Computed values

Crystal  Space group  Case  Functional  Remark  Result
trigonal Cd₃ZnSe₂Te₂  P3m1, no. 156  -  PET-OMat-S (machine-learned potential)  -  V/N 31.4 Å3/atom
rhombohedral Mg₄ZnSSe₄  R3m, no. 160  -  SCAN+rVV10  doubtful: it includes the strain energy of another functional's geometry  E_form -1.34 eV atom⁻¹
tetragonal BeZn₃S₄  I-42m, no. 121  -  SG4  -  E_form -0.80 eV atom⁻¹
K3H2F  P-3m1  -  DFT-r2SCAN  -  effective mass of electrons 0.57 m_e
CaMg2Te3  P-3m1  -  DFT-HSE06  -  calculated VBM–CBM gap 1.73 eV
SnGe2SiTe8  P-4  -  DFT-HSE06  -  calculated VBM–CBM gap 1.26 eV
RbLiSnCl6  P312  at 4 GPa  HSE06+BSE  -  E_B of the lowest-lying direct exciton 1.472 eV; optical gap (lowest bright exciton) 3.378 eV; refractive index at λ = 589 nm from the Bethe–Salpeter equation 1.929
monoclinic Pb₂Sn₂HgS₅  Cm, no. 8  (010)-plane biaxial strain: +1.5%  DFT-HSE06  -  unit cell dimension a 7.476 Å; length of lattice vector b 4.172 Å; lattice parameter c 17.05 Å; density 6.326 g cm⁻³; average nearest-neighbor distance ⟨d_NN⟩ 2.652 Å; distance from sulfur to the closest atom in its first coordination shell 2.366 Å